formula  system  method  remark  result
monolayer MoSe2 on monolayer WSe2 at 0° twist with AbA BcB stacking  stacking notation starts at the bottom, capitals mark anions, common in-plane lattice imposed on the layers  r2SCAN+rVV10  not checked against measurements  distance from the top atomic plane of the lower layer to the bottom atomic plane of the upper layer 3.266 Å; potential step (top vacuum minus bottom vacuum) -82.8 mV; interlayer shear mode of rigid layers 15.3 cm^-1; interlayer breathing mode of rigid layers 26.7 cm^-1; interlayer electron transfer (bottom to top) 2.48 ×10¹² cm⁻²
m-hafnium(IV) oxide  lithium incorporated on the hafnium sublattice (Li_Hf), net magnetization 1 μB (q = 0), 0 μB (q = -1)  DFT-r2SCAN  the host also self-traps holes; such energies were too low in their lab check  vertical photoionisation energy for hole release from charge state 0 2.12 eV